{"compound": "beta-nickelous oxalate", "system": "Cu_Ni center, site fraction 1/4", "method": "DFT-PBEsol", "remark": "not the ground state; doubtful: two programs disagree under PBEsol", "net spin magnetic moment per cell [μ_B]": 5}